DFT results

ScCu4In (space group F-43m), mobile electrons / HSE06 + SOC / (S²σ/τ)_max at T = 300 K 2.4 ×10¹⁰ W/(m K² s) / (S²σ/τ)_max at T = 600 K 11 ×10¹⁰ W/(m K² s) / (S²σ/τ)_max at T = 900 K 25 ×10¹⁰ W/(m K² s)
AgZn2GaTe4 (space group I-42m), mobile electrons / r2SCAN + SOC / largest ratio of power factor to scattering time at 300 K with a thermopower of at least 100 μV/K in magnitude 1.2 ×10¹⁰ W/(m K² s)
Hf2Ni2GaBi (space group I-42d), mobile electrons / HSE06 + SOC / (S²σ/τ)_max at T = 300 K 11 ×10¹⁰ W/(m K² s) / (S²σ/τ)_max at T = 600 K 31 ×10¹⁰ W/(m K² s) / (S²σ/τ)_max at T = 900 K 54 ×10¹⁰ W/(m K² s)
Al2Se2S (space group Imm2), p-type transport / r2SCAN + SOC / (S²σ/τ)_max at T = 300 K 11 ×10¹⁰ W/(m K² s) / (S²σ/τ)_max at T = 600 K 24 ×10¹⁰ W/(m K² s) / (S²σ/τ)_max at T = 900 K 32 ×10¹⁰ W/(m K² s)
Y2ZnS4 thiospinel, p-type transport / r2SCAN + SOC (remark: The undoped crystal's own electrons and holes change the coefficient by 10 μV/K or more up to 10¹⁸ per cm³ at 900 K, and the second set's often at heavier doping and lower temperature too. Those values hang on the gap, and on giving electrons and holes the same relaxation time. r2SCAN usually makes a gap too narrow. HSE06 gives these bands a gap of 1.61 eV) / (S²σ/τ)_max at T = 300 K 11 ×10¹⁰ W/(m K² s) / (S²σ/τ)_max at T = 600 K 33 ×10¹⁰ W/(m K² s) / (S²σ/τ)_max at T = 900 K 50 ×10¹⁰ W/(m K² s)
LiNdGe (space group P-62m), p-type transport / HSE06 / (S²σ/τ)_max at T = 300 K 14 ×10¹⁰ W/(m K² s) / (S²σ/τ)_max at T = 600 K 36 ×10¹⁰ W/(m K² s) / (S²σ/τ)_max at T = 900 K 55 ×10¹⁰ W/(m K² s)
double perovskite Ba2YSbO6, p-type transport / r2SCAN + SOC / (S²σ/τ)_max at T = 300 K 34 ×10¹⁰ W/(m K² s) / (S²σ/τ)_max at T = 600 K 58 ×10¹⁰ W/(m K² s) / (S²σ/τ)_max at T = 900 K 67 ×10¹⁰ W/(m K² s)
Sr2ZnAs2 (space group Cmc2_1), p-type transport / HSE06 + SOC / (S²σ/τ)_max at T = 300 K 4.5 ×10¹⁰ W/(m K² s) / (S²σ/τ)_max at T = 600 K 14 ×10¹⁰ W/(m K² s) / (S²σ/τ)_max at T = 900 K 26 ×10¹⁰ W/(m K² s)